Simulation summary

1. SrTa2S5O (space group Cm): r2SCAN average distance from O to its 2 nearest neighbors 1.973 Å, average distance from S to its 2 nearest neighbors 2.444 Å
2. K2PdO3 (space group C2/m): HSE06 average distance from O to its 2 nearest neighbors 2.075 Å